Simulation summary

According to PBE, Ruddlesden-Popper Sr2SnO4 (I4/mmm) (at 4 GPa) has an atomic volume of 14.9 Å^3/atom.

According to MACE-MPA-0+D3(BJ) (machine-learned potential), ordered Ba0.5Sr0.5TiO3 (P4/mmm) has an atomic volume of 12.4 Å^3/atom.